{"formula": "TaNi2Ir", "sg": "Cmcm", "xc": "DFT-r2SCAN", "5d orbital population per Ta atom (occupied states)": 4.0, "centre of gravity of the occupied Ta 5d states with respect to the Fermi energy [eV]": -3.64, "3d orbital population per Ni atom (occupied states)": 8.8, "centre of gravity of the occupied Ni 3d states with respect to the Fermi energy [eV]": -2.25, "5d orbital population per Ir atom (occupied states)": 8.0, "centre of gravity of the occupied Ir 5d states with respect to the Fermi energy [eV]": -3.69}